Simulation summary

crystal, space group, system, functional, remark, result
ordered W0.8Mo0.2Si2 (001) surface, C2/m, 14.8 Å slab, PBEsol+DMFT, -, highest long-lived on-site d-electron moment in the paramagnetic (PM) phase 0.039 μB; instantaneous d-shell moment (maximum over sites) 1.670 μB; quasiparticle mass enhancement 1/Z 1.006
Pd5CdP, P4/mmm, "N_i (q = 0) defect, 28-site supercell, all Δμ = 0 relative to the elemental phases", LAK, doubtful: it includes the strain energy of another functional's geometry, ΔEf 3.00 eV
Sn4SbP2 (10-11) surface, R-3m, 3.5 Å slab, PBEsol, -, average DOS within approximately ±0.2 eV of the Fermi level 0.480 states/eV per atom
V2Fe5Pt, C222, -, r2SCAN, doubtful: it includes the strain energy of another functional's geometry, "E_mix (ref. VPt3 and VFe3, both I4/mmm) 4.729 meV per atom"
LaYPd4Al2, P-6m2, "Zn_Al defect, substituted fraction x = 1/8", PET-MAD-S 1.6 (machine-learned potential), -, ΔE_sub 0.54 eV
MgY3Pd2CuAl2 (010) surface, Amm2, 12.3 Å slab, r2SCAN, -, mean NN distance 2.740 angstrom; vertical distance between the film's topmost and bottommost nuclei 11.03 angstrom; minimum nearest-neighbour distance 2.552 angstrom
Ga3P2As, P63mc, "Cd substituting for Ga (next to 1 As and 3 P), 1 in 24", HSE06, doubtful: it includes the strain energy of another functional's geometry, ΔE_sub 1.72 eV
CoCu3Al4 (110) surface, P4/mmm, 6.2 Å slab, r²SCAN+rVV10, -, magnetic moment 0.11 Bohr magnetons per atom
KCuO2 (100) surface, Cmcm, 6.7 Å slab, HSE06, -, CBM depth below vacuum 2.89 eV
CoCuAl4, P3m1, "Si substituting for Al (next to 9 Al and 3 Cu), 1 in 16", HISS, -, average DOS within approximately ±0.4 eV of the Fermi level 0.301 states/eV per atom; spin polarization P close to the Fermi level -8.86 %; total spin moment per cell 7.572 μB; highest spin moment of any atom 1.900 μB
PtGaSi, P4/nmm, "neutral Si-on-Ga antisite, 24-atom cell, from the pure elements", MS0, doubtful: it includes the strain energy of another functional's geometry, ΔEf 0.51 eV
SrAgZn2In (100) surface, Imm2, 8.6 Å slab, MACE-MPA-0 (machine-learned potential), -, E_surf 0.64 J m⁻²
Zr3S2Se4, P3m1, "Sb_Se defect (site 4 of 4), substituted fraction x = 1/16", HSE06+D3(BJ), doubtful: it includes the strain energy of another functional's geometry, ΔE_sub 2.85 eV
Zr8In2C3N3, P-3m1, "V_C (q = 0) defect (site 2 of 2), 48-site supercell, all Δμ = 0 relative to the elemental phases", r2SCAN, -, ΔEf 2.87 eV
La3Pd (110) surface, Cmcm, 11.0 Å slab, r2SCAN, -, mean NN distance 2.949 angstrom; vertical distance between the film's topmost and bottommost nuclei 9.892 angstrom; minimum nearest-neighbour distance 2.853 angstrom
ScAgTe2 (001) surface, P-421m, 4.6 Å slab, PBEsol, -, ionization energy 5.73 eV
Nb2WS6, C2/m, -, r²SCAN-L, doubtful, average DOS within approximately ±0.2 eV of the Fermi level 0.326 states/eV per atom
Ta4Rh5In (110) surface, P4/mmm, 8.1 Å slab, WC, doubtful: it includes the strain energy of another functional's geometry, E_surf 2.60 J m⁻²
Y3PSb2, I4/mmm, "(100) surface, 10.5 Å film", r2SCAN, -, work function 3.88 eV
CuH6N2Br, C2/c, "Zn substituting for Cu, 1 in 4", HSE06+D3(BJ), -, calculated widest gap in the density of states around EF 2.690 eV; calculated gap between the highest occupied and lowest unoccupied levels 0.000 eV
orthorhombic InS, Pnnm, "W_In defect, substituted fraction x = 1/16", DD-r²SCANH, -, total spin moment per cell 3 μB; highest spin moment of any atom 1.954 μB
Cd6ZnHgS6Te2, P1, -, HSE06, -, calculated band-gap energy 1.07 eV
InSe, Pmmn, "Pb_In defect (6-fold site), substituted fraction x = 1/12", r2SCAN, -, lattice parameter a 4.143 angstrom; b-axis length 14.99 angstrom; c-axis length 5.511 angstrom; mean dopant–neighbour distance over the 6 closest atoms 3.142 angstrom; change in average atomic volume 1.688 %
Hf2ZrS2Se4, P-3m1, "Nb_Zr defect, substituted fraction x = 1/4", HSE06+D3(BJ), doubtful, total spin moment per cell 0.500 μB; highest spin moment of any atom 0.275 μB
CoPt3Ni2 (100) surface, C2/m, 19.4 Å slab, MACE-MPA-0 (machine-learned potential), -, E_surf 1.60 J m⁻²
BaIn2S2Se2, Cccm, "As_S defect, substituted fraction x = 1/8", PBEsol, -, total spin moment per cell 1 μB; highest spin moment of any atom 0.429 μB
PdNi4, -, "(110) surface slab, ≈9-Å-thick layer, film plane {100} in the underlying cubic frame", r2SCAN, -, work function 4.88 eV
MnIr5, P2/m, -, r2SCAN, -, magnetic moment 0.49 Bohr magnetons per atom
HfO2 (001) surface, C2/m, 8.1 Å slab, PBEsol, -, ionization energy 8.18 eV
BaMn2Bi2, I4/mmm, "(100) surface, 9.1 Å film", HSE12, not the ground state; doubtful: it includes the strain energy of another functional's geometry, E_surf 0.76 J m⁻²
kotulskite (PdTe), P63/mmc, "(11-20) surface, 12.5 Å film", HSE12s, -, average DOS within approximately ±0.2 eV of the Fermi level 0.362 states/eV per atom
RbSbTe2 (11-20) surface, R3m, 8.9 Å slab, HISS, -, ionization energy 4.57 eV